Simulation summary

| Compound | Theory | Remark | Result |
|---|---|---|---|
| amorphous In-Sc oxide (In:Sc = 5:1) | r²SCAN | a learned potential made the glass; not checked against measurements | population of 4-fold In sites as a share of all In 0 %; population of 5-fold In sites as a share of all In 36 %; population of 6-fold In sites as a share of all In 61 %; population of 7-fold In sites as a share of all In 3 % |
| amorphous indium tin oxide with In:Sn = 5:1 | r²SCAN | a learned potential made the glass; not checked against measurements | population of 4-fold In sites as a share of all In 1 %; population of 5-fold In sites as a share of all In 35 %; population of 6-fold In sites as a share of all In 60 %; population of 7-fold In sites as a share of all In 4 % |
| non-crystalline In-Hf-Zn oxide with In, Hf and Zn in a 3:1:2 molar ratio | r²SCAN | a learned potential made the glass; not checked against measurements | population of 4-fold In sites as a share of all In 2 %; population of 5-fold In sites as a share of all In 37 %; population of 6-fold In sites as a share of all In 59 %; population of 7-fold In sites as a share of all In 2 % |
| amorphous In-Ga-Sn oxide (In:Ga:Sn = 1:1:1) | r²SCAN | a learned potential made the glass; not checked against measurements | population of 4-fold In sites as a share of all In 3 %; population of 5-fold In sites as a share of all In 32 %; population of 6-fold In sites as a share of all In 61 %; population of 7-fold In sites as a share of all In 3 %; population of 8-fold In sites as a share of all In 1 % |